{"formula": "CuGaRhTi", "sg": "F-43m, no. 216", "xc": "BEEF-vdW", "density of states within about 0.2 eV of the Fermi energy [states/eV per atom]": 0.862, "Fermi velocity averaged over the Fermi surface [10⁵ m/s]": 2.652, "G_VRH [GPa]": 33.90, "Hill-averaged Young's modulus [GPa]": 94.71, "elastic tensor component C11 [GPa]": 165.8, "elastic tensor component C12 [GPa]": 146.4}
{"formula": "CrGeSTe", "sg": "R-3m, no. 166", "xc": "PBEsol", "cell volume per atom [A^3/atom]": 20.2}
{"formula": "CsRbNaAlH6", "sg": "F-43m", "case": "-0.5% biaxial strain in the (001) plane", "xc": "LDA", "cell volume per atom [A^3/atom]": 13.7}
{"formula": "In5N4P", "sg": "R3m, no. 160", "case": "-0.75% uniaxial strain along [0001]", "xc": "HSE06", "density of states within about 0.2 eV of the Fermi energy [states/eV per atom]": 0.059, "ΔE vs. the undeformed cell [meV/atom]": 0.571, "applied uniaxial stress (σ > 0 for tension) [GPa]": -1.402}
{"formula": "Cu2SnZr", "sg": "P6_3/mmc, no. 194", "xc": "PBEsol", "elastic tensor component C33 [GPa]": 191.1, "elastic tensor component C44 [GPa]": 66.09, "isotropic Poisson ratio (VRH)": 0.322, "polycrystalline longitudinal sound velocity [km/s]": 4.891, "transverse sound velocity v_t of the polycrystalline aggregate [km/s]": 2.506, "elastic-constant Debye temperature T_D [K]": 328.5}
{"formula": "ordered CdS0.2Se0.2Te0.6", "sg": "Cm, no. 8", "xc": "PBEsol", "cell volume per atom [A^3/atom]": 30.8}
{"formula": "ordered Ga0.6Al0.4As0.2Sb0.8", "sg": "Imm2, no. 44", "xc": "HSE06", "cell volume per atom [A^3/atom]": 27.8}
{"formula": "CrNiIrPt", "sg": "Pmmm", "xc": "r2SCAN", "cell volume per atom [A^3/atom]": 13.3}
{"formula": "NbPtGa", "sg": "F-43m", "xc": "SCAN", "remark": "doubtful", "hole effective mass (harmonic mean over directions) [m_0]": 0.360}
{"formula": "S3Se3Sn2Zr", "sg": "P3m1, no. 156", "case": "+1.5% uniaxial strain along [11-20]", "xc": "rVV10", "lowest q = 0 optical phonon frequency ν_opt (minus sign if imaginary) [1/cm]": 21.58}
{"formula": "InGa3Al4N8", "sg": "R3m", "xc": "PBEsol", "D_calc [g/cm^3]": 4.953, "mean nearest-neighbour distance [Å]": 1.918, "lattice parameter a [Å]": 3.176, "c [Å]": 62.62, "⟨d⟩ from the N site to its 4 NNs [Å]": 1.951}
{"formula": "HfIrNiPt", "sg": "Pmmm, no. 47", "xc": "r2SCAN", "remark": "doubtful: the cells may be in different spin or electronic states, so their differences needn't come from the stated change", "density of states within about 0.2 eV of the Fermi energy [states/eV per atom]": 0.421, "Fermi velocity averaged over the Fermi surface [10⁵ m/s]": 3.962}
{"formula": "Ruddlesden-Popper Ba2SnO4", "sg": "I4/mmm", "case": "-0.8% biaxial strain in the (001) plane", "xc": "PBEsol", "ΔE vs. the undeformed cell [meV/atom]": 1.312, "average of the two in-plane principal stresses (tension taken as positive) [GPa]": -1.650}
{"formula": "L12 TaIr3", "sg": "Pm-3m", "xc": "PBEsol", "electron-phonon interaction constant lambda": 0.201, "electron MFP at room temperature [nm]": 19.43}
{"formula": "Hf5Pt3", "sg": "P-4m2, no. 115", "xc": "r2SCAN-L", "formation energy from the elements [eV atom⁻¹]": -0.69}
{"formula": "CoNiZr2", "sg": "P2_1/m, no. 11", "case": "at 12 GPa", "xc": "HISS", "cell volume per atom [A^3/atom]": 15.0}
{"formula": "AlFeGe", "sg": "P4/nmm, no. 129", "xc": "LDA", "remark": "doubtful: it includes the strain energy of another functional's geometry", "formation energy from the elements [eV atom⁻¹]": -0.34}
{"formula": "HfPt3S8", "sg": "P-3m1, no. 164", "xc": "HSE06+D3(BJ)", "CBM effective mass [m_0]": 0.55}
{"formula": "GaNbNi2", "sg": "Fm-3m, no. 225", "case": "on the lattice of VNi2Ga", "xc": "N12", "magnetic moment per atom [μ_B/atom]": 0.00}
{"formula": "spinel CuGa2O4", "sg": "Fd-3m", "xc": "PBEsol", "lowest q = 0 optical phonon frequency ν_opt (minus sign if imaginary) [1/cm]": 122.9}
{"formula": "Ba2GeO4", "sg": "I4/mmm, no. 139", "xc": "evGW0@r2SCAN", "calculated direct band gap [eV]": 5.157}
{"formula": "CaCdHP", "sg": "P6_3mc, no. 186", "xc": "r2SCAN", "CBM effective mass [m_0]": 0.47}
{"formula": "AgSr2Br5", "sg": "C2/c", "xc": "PBEsol", "calculated energy band gap [eV]": 2.08}
{"formula": "H6LiRuTl", "sg": "P312, no. 149", "xc": "PBEsol", "elastic tensor component C13 [GPa]": 6.39, "elastic tensor component C33 [GPa]": 48.39, "elastic tensor component C44 [GPa]": 1.72, "isotropic Poisson ratio (VRH)": 0.389}